DFT results

Task: estimate the GGA-PBEsol result for Li on a lattice site in Ru (remark: this method missed its lab check).
Answer: relaxation volume -1.3 Å3, rate of change of formation energy with (001) in-plane biaxial tensile strain 62 meV/% and ∂E<sub>form</sub>/∂ε for [100] uniaxial loading with free lateral relaxation, tensile strain positive 23 meV/%

Q: What does HSE give for oxygen vacancy near the SiO<sub>2</sub>/GaN(1-100) interface (3.5 Å from interface 2 in a-SiO<sub>2</sub>, coordinated by 2 Si) (remark: one site in one model; this method missed its lab check)?
A: The U_eff = E(q+1) + E(q−1) − 2E(q) at q = +1 is -1.09 eV.

Task: estimate the r²SCAN result for an O atom (bonded to 1 In and 3 Zn; 2.30 Å from the defect) at an O vacancy (charge 0; the missing O was bonded to 1 In, 1 Ga and 2 Zn; nearest metals In at 1.9 Å, Zn at 2.0 Å, Zn at 2.2 Å, Ga at 2.3 Å and Zn at 3.6 Å) in InGaZnO<sub>4</sub> (amorphous, low density, 5.53 g/cm³) (remark: not checked against measurements; a learned potential made the glass; with the core hole its sign may differ).
Answer: O 1s binding energy shift in the initial-state approximation, relative to the O mean in the pristine film 0.59 eV and initial-state O 1s core-level binding energy shift relative to the same atom in the defect-free structure 0.56 eV

Task: estimate the ωB97M-V//ωB97X-D3(BJ) result for the electron-induced dipolar dissociation of gaseous YBr<sub>2</sub> into Br⁻ and YBr⁺ (remark: not checked against measurements).
Answer: 0 K thermochemical threshold energy 7.50 eV

Task: estimate the one-shot HSE06 on r²SCAN+rVV10 orbitals and geometries result for a freestanding HfO<sub>2</sub> membrane with (001) faces and 6 cation layers, derived from the monoclinic P21/c polymorph (1 O adsorbed as peroxide per 26 Å² cell on each surface) (remark: not checked against measurements; the k-mesh can miss a band edge).
Answer: EA (bulk band edge, mean of both faces) 2.89 eV

Task: estimate the one-shot HSE06 on r²SCAN+rVV10 orbitals and geometries result for an unsupported (101) slab of rutile TiO<sub>2</sub> (space group P42/mnm) containing 6 cation layers (lattice relaxed parallel to the surface, original as-cut areas, both faces bare) (remark: this method missed its lab check; the k-mesh can miss a band edge).
Answer: ionisation energy from the bulk band edge (mean of both faces) 7.58 eV

Task: estimate the scalar-relativistic CCSD(T) result for the isolated neutral Ni–Lu diatomic system (most stable electronic state found, E = 0 for the dissociated atoms) (remark: not checked against measurements).
Answer: two-body interaction energy at 0.3 Å separation 10823.6 eV, two-body interaction energy at 0.35 Å separation 7147.4 eV, two-body interaction energy at 0.8 Å separation 378.3 eV, two-body interaction energy at 0.9 Å separation 215.9 eV, two-body interaction energy at 1.3 Å separation 25.60 eV and two-body interaction energy at 1.4 Å separation 14.08 eV

Task: estimate the PBE0-D3(BJ) result for gaseous AlCl(NMe2)2.
Answer: distance from the central Al to the ligand Cl atom 2.104 Å, distance from the central Al to the ligand N atom 1.765 Å, IAO charge on the central Al 1.14 e and Bader partial charge on the Al centre 2.42 e

Q: What does ωB97X-D3(BJ) give for gaseous GeMeCl⁻ (doublet, anion of: chloro(methyl)germanium)?
A: The net atomic charge of germanium in the Hirshfeld scheme is -0.29 e, the net Hirshfeld charge on the Me ligand is -0.29 e, the net atomic charge of chlorine in the Hirshfeld scheme is -0.42 e, the Hirshfeld spin population on the Ge atom is 0.85, the integrated Hirshfeld spin density on the methyl group is 0.09 and the Hirshfeld spin population on the Cl atom is 0.06.

Task: estimate the optB88-vdW//rev-vdW-DF2 result for *TiCl<sub>2</sub> + *H → *TiCl + *HCl over Si-terminated TiSi(210) (cell axes b < c < a) (remark: this method puts whole depositions too far uphill).
Answer: ΔE<sub>rxn</sub> (species adsorbed separately) 2.37 eV

Q: What does scalar-relativistic CCSD(T) give for the isolated neutral P–Mn diatomic system (most stable electronic state found, E = 0 for the dissociated atoms) (remark: not checked against measurements)?
A: The two-body interaction energy at 0.5 Å separation is 774.9 eV, the two-body interaction energy at 0.6 Å separation is 453.8 eV, the two-body interaction energy at 0.7 Å separation is 278.0 eV, the two-body interaction energy at 0.8 Å separation is 167.0 eV, the two-body interaction energy at 0.9 Å separation is 99.68 eV and the two-body interaction energy at 1 Å separation is 61.36 eV.

Q: What does HSE give for LuNiP (P6<sub>3</sub>/mmc) (relaxed using the r2SCAN functional)?
A: The specific Sharvin conductance, (0001) plane is 0.407 ×10¹⁵ S/m², the specific Sharvin conductance, (10-10) plane is 0.393 ×10¹⁵ S/m², the specific Sharvin conductance, (11-20) plane is 0.388 ×10¹⁵ S/m² and the specific Sharvin conductance, (10-11) plane is 0.394 ×10¹⁵ S/m².

Q: What does B2GP-PLYP-D3(BJ)//ωB97X-D3(BJ) give for the gas-phase dissociation Si(GeH3)(OMe)3 → Si(OMe)3 + GeH3 (remark: not checked against measurements)?
A: The bond dissociation energy at 0 K is 3.33 eV.

Task: estimate the r²SCAN+rVV10 result for the reaction Si-Si + NH3 → Si-NH2 + H-Si of one molecule with one Si-Si bond in Si<sub>44</sub>O<sub>66</sub> model of amorphous SiOₓ with x = 1.5 (at one 2.29 Å bond picked as typical, with the attacked Si bonded to 2 O and 2 Si, and the leaving Si to 1 O and 3 Si at angles of 101°, 104° and 110° to the bond, with the molecule beside it, before it reacts) (remark: the glass is a bond-switching model).
Answer: Bader charge on Si at the site of attack 1.53 e, Bader charge of the leaving silicon 1.20 e, AIM charge on the nitrogen atom from the reactant molecule -1.20 e and QTAIM charge of the transferred H atom 0.40 e

Task: estimate the collision-limit rate theory on ωB97M-V//ωB97X-D3(BJ) result for the gas-phase ligand exchange MoO2I2 + AlCl3 → MoO2ClI + AlCl2I (remark: not checked against measurements; no saddle was found, and the real rate may be far lower).
Answer: log₁₀ of an upper limit to the reaction efficiency per collision at 100 °C in the high-pressure limit -0.9, log₁₀ of an upper limit to the reaction efficiency per collision at 200 °C in the high-pressure limit -0.6, log₁₀ of an upper limit to the reaction efficiency per collision at 300 °C in the high-pressure limit -0.4 and log₁₀ of an upper limit to the reaction efficiency per collision at 400 °C in the high-pressure limit -0.3

Task: estimate the ωB97M-V//ωB97X-D3(BJ) result for the gas-phase dissociative electron attachment e⁻ + Sn(tBu)(NMe2) → Sn(NMe2) + tBu⁻ (remark: not checked against measurements).
Answer: 0 K thermochemical threshold energy 2.05 eV

Task: estimate the B2GP-PLYP-D3(BJ)//ωB97X-D3(BJ) result for the gas-phase dissociation AlMe(NMe2)2 → AlMe(NMe2) + NMe2 (remark: not checked against measurements).
Answer: bond dissociation energy at 0 K 3.92 eV

Q: What does r²SCAN give for interstitial F in CuAl2 (I4/mcm) (under 1 bar of F2, if no compound forms) (remark: not checked against measurements; beyond the dilute limit, so only a formal value)?
A: The log10 of the fluorine solubility (atoms per host atom) at 100 °C is 37.9, the log10 of the fluorine solubility (atoms per host atom) at 400 °C is 19.0 and the log10 of the fluorine solubility (atoms per host atom) at 800 °C is 10.3.

Task: estimate the harmonic transition-state theory on r²SCAN+rVV10//rev-vdW-DF2 result for the reaction Ni(CH3CH(CH2)CH3)(tmeda)Cl* + H* → Ni(tmeda)Cl* + CH3CH(CH3)CH3* on Al/Ni-terminated NiAl(110) (tmeda: tetramethylethylenediamine) (remark: the same calculation in rev-vdW-DF2 missed its lab check on barriers; further bonds break past the saddle).
Answer: log10(k<sub>f</sub>/s⁻¹) at 200 °C, per site at unit coverages 5.6, log10(k<sub>f</sub>/s⁻¹) at 300 °C, per site at unit coverages 7.0, log10(k<sub>f</sub>/s⁻¹) at 400 °C, per site at unit coverages 8.0 and log10 of the reverse rate constant in s⁻¹ at 300 °C, per site at unit coverages -6.0

Q: What does r²SCAN+rVV10 give for the reaction N-H* + SiHCl3 → N-SiCl3* + H2 (first ligand exchange) on β-Si<sub>3</sub>N<sub>4</sub>(0001) with NH<sub>2</sub> at 6.0 × 10¹⁴ cm⁻² and NH at 6.0 × 10¹⁴ cm⁻² (periodic cell with a 1.50 nm² cross section) (remark: this method missed its lab check on barriers)?
A: The activation energy E<sub>a</sub> measured from the adsorbed state is 1.28 eV, the ΔE<sub>TS</sub> (vs. separated reactants) is 0.63 eV, the reverse activation energy relative to the adsorbed products is 1.81 eV and the overall E<sub>a</sub> (max. rise from any state to a later state, incl. desorption) is 1.28 eV.

Task: estimate the r²SCAN on HSE06 geometries result for an interstitial Nb atom in Si (charge +2, spin 3/2, about Td symmetry, nucleus: Si with 4 Si at 2.34 to 2.44 Å and 1 Nb at 2.49 Å, 2.49 Å from the atom with the most spin, mean of 4 alike) (remark: sensitive to the k-mesh; the isotropic part lacks core polarization).
Answer: A<sub>iso</sub>(²⁹Si) 11.2 MHz and ²⁹Si dipolar hyperfine coupling T (A∥ = a<sub>iso</sub> + 2T) 0.01 MHz

Task: estimate the HSE06 on r²SCAN+rVV10 geometries result for Bernal-stacked bilayer BN in the parallel Ab Bc configuration (-4% in-plane biaxial strain, sites labeled bottom to top, uppercase for anions and lowercase for cations) (remark: not checked against measurements).
Answer: average electrostatic potential at the top-layer atoms relative to the bottom-layer atoms 87.9 mV

Task: estimate the r²SCAN+rVV10 result for the reaction CoCp(CO)2 → Co(C5H5)(CO)* + CO* (dissociative adsorption) on bare Mo(110) (1.12 nm² cell) (remark: this method missed its lab check on barriers).
Answer: E<sub>a</sub> from the adsorbed state 0.27 eV, energy of the transition state above the separated reactants -4.26 eV and reverse activation energy 0.31 eV

Task: estimate the PBEsol + Boltzmann transport result for bcc W(110) surface with one Cl adatom per surface cell (cell cross-section parallel to the surface: 114 Å²) (remark: the same calculation in r2SCAN missed its lab check).
Answer: surface diffuseness 1 − p (0 = fully specular) 0.198, resistivity increase due to surface scattering times film thickness, per surface, for thick films, averaged over the direction of current flow 2.66 μΩ cm nm, resistivity increase due to surface scattering times film thickness, per surface, for thick films carrying current along [001] 2.72 μΩ cm nm, resistivity increase due to surface scattering times film thickness, per surface, for thick films carrying current along [1-10] 2.61 μΩ cm nm, diffuse electron scattering cross section per defect 15.7 Å² and Δ(ρt) relative to the clean surface, per defect per nm² 2.11 μΩ cm nm